First-principles data

| Crystal | Symmetry | Case | Method | Remark | Result |
|---|---|---|---|---|---|
| Zn at the Σ5 (210)[001] symmetric tilt grain boundary in fcc Rh | - | one solute atom per 0.81 nm² | r2SCAN meta-GGA | this method missed its lab check | lowest segregation energy, referenced to a substitutional site in bulk Rh (negative values favour segregation) -0.25 eV |
| GaInZnO4 | R3m, rhombohedral | V_Zn, ordered structure, charge state -2, phonon-carrier scattering neglected, defect concentration 1×10²⁰ cm⁻³, directionally averaged | r2SCAN + T-matrix and Boltzmann transport | this method missed its lab check on dopants that give free carriers; the defect's scattering is probably a little low; the real, disordered material conducts heat much less well; probably a little high, from the phonon mesh; a lower structure may have been missed; this charge state may not be the stable one | κL reduction at 300 K 25 %; 1/κ_defective − 1/κ_pristine at 300 K 14 m K/kW |